Calculated properties

α-cristobalite SiO2(101) slab bearing 4.9 single silanols (≡Si-OH) per square nanometer of surface, band of the rock of CH3 bonded to C (mixed with the skeletal bend at CH bonded to two C and O; the 5th highest in wavenumber of 5 such; 2 modes per cell) at the reacting site after the step O-H* + Hf(OiPr)4 → O-Hf(OiPr)3* + iPrOH, 1.6 nm² surface cell; PBEsol (remark: such values missed their lab check in r2SCAN+rVV10; another conformer than in r2SCAN+rVV10; the product may have lower forms; less sure, as it couples to atoms that were held); intensity-weighted harmonic frequency ΣI_iω_i/ΣI_i: 396 cm^-1